Calculated properties

| crystal | symmetry | case | theory | remark | segregation energy to the dislocation with E_F at VBM + 0.14 eV, sign chosen so that positive means attraction [eV] | segregation energy to the dislocation with E_F at VBM + 0.73 eV, sign chosen so that positive means attraction [eV] |
|---|---|---|---|---|---|---|
| Si | #227 | lead replacing silicon at the Shockley partial of 30° character, Burgers vector 1/6⟨112⟩, line along ⟨110⟩, glide plane (111), core structure: glide set, with its core atoms paired along the line, one defect per 15.4 Å of line | DFT-r2SCAN | this method missed its lab check | 0.41 | 0.41 |